First-principles data

crystal & case & method & remark & core-level W 4f7/2 binding energy (from the Fermi level, calibrated to one measured line) [eV] & core-level W 4f7/2 binding-energy shift (relative to the substrate's own line) [eV] \\
\hline
bare W(110) surface & surface W atom (bonded to 10 W, and to 2 C of the adsorbate; 0.1 Å above the adsorbate-free surface's top heavy atom; one of 2 alike) beside intact adsorbed PhSH, coverage 0.88 per nm² & PBEsol ΔSCF on r2SCAN+rVV10 geometries & its lab check passed, but had no case like this; at best metastable, as a reacted form is lower & 31.23 & -0.16 \\